Computed values

| Compound | System | Functional | Remark | Stable charge state at the VBM of In0.5Ga0.5As [e] | Stable charge q at the In0.5Ga0.5As conduction-band edge Fermi level position [e] |
|---|---|---|---|---|---|
| an As dangling bond (backed by one Al, one Ga and one In) near the interface of Al2O3 on As-terminated In0.5Ga0.5As(001) | 1.1 Å into the In0.5Ga0.5As from interface 1, the upper As-terminated (001) face of In0.5Ga0.5As against Al2O3 | TASK | one site in one model; shallow levels aren't counted | 1 | -1 |